Simulation summary

Within r²SCAN, Na2Li2TiS2O2 [C2/m] is found to have an energy of formation of -1.87 eV per atom.
trigonal Pt1 S8 Sn2 V1 [P-3m1, trigonal] (FM) was studied in vdW-DF (remark: doubtful: it includes the strain energy of another functional's geometry), where its energy of formation equals -0.62 eV per atom.
monoclinic In3 Pd4 Sn3 [P2/c, monoclinic] was studied in PET-OMat-S (machine-learned potential), where its energy of formation equals -0.41 eV per atom.
Within r²SCAN, orthorhombic Au1 Ce1 O1 S1 [Cmme, orthorhombic] is found to have an energy of formation of -2.17 eV per atom.
tetragonal Al3 Fe1 Pd2 [P4/mmm, tetragonal] was studied in MS0 (remark: doubtful: it relaxed to a cell whose proportions differ from the given one's by over 8%), where its energy of formation equals -0.82 eV per atom.
tetragonal Ge2 Ir2 Y1 [P4/nmm, tetragonal] was studied in r2SCAN+rVV10, where its energy of formation equals -0.84 eV per atom.
SnSi5CGe5 [P3m1] was studied in rSCAN (remark: doubtful: it includes the strain energy of another functional's geometry), where its energy of formation equals 0.27 eV per atom.
Within GGA-PBEsol, HfSiC2 [R3m] is found to have an energy of formation of -0.09 eV per atom.
Within PET-OMat-S (machine-learned potential), Ta3NbC4 [Fmm2] is found to have an energy of formation of -0.21 eV per atom.
Within r²SCAN, Fe3CoPtNi7 [Pmmm] (remark: doubtful: it includes the strain energy of another functional's geometry) is found to have an energy of formation of -0.15 eV per atom.
Within GGA-PBEsol, tetragonal As1 Co1 La1 [I41md, tetragonal] is found to have an energy of formation of -0.89 eV per atom.
hexagonal dirubidium uranium hexafluoride (Rb2UF6) [P-62m, hexagonal] was studied in SevenNet-0 (machine-learned potential), where its energy of formation equals -3.28 eV per atom.